## F6 Na1 U1 (space group No. 225)
r2SCAN+rVV10 results
formation energy: -3.65 eV/atom

## Br3 Cd1 K1 (space group No. 15)
r2SCAN+rVV10 results
formation energy: -1.38 eV/atom

## B4 C16 Co1 N16 Zn1 (space group No. 164)
r2SCAN+rVV10 results
formation energy: 0.23 eV/atom

## ordered CaZr0.5Ti0.5SiO5 (space group No. 2)
HSE06 hybrid DFT results
formation energy: -3.23 eV/atom

## τ-boride Ti3Co20B6
DFT (PBEsol) results
formation energy: -0.39 eV/atom

## Cu8 Ga7 O16 Sb1 (space group No. 1)
r2SCAN meta-GGA results
formation energy: -1.26 eV/atom

## La4 N3 (space group No. 12)
r2SCAN+rVV10 results
formation energy: -1.37 eV/atom

## Co15 Ge16 Mg16 Pb1 (space group No. 121)
r2SCAN meta-GGA results
formation energy: -0.15 eV/atom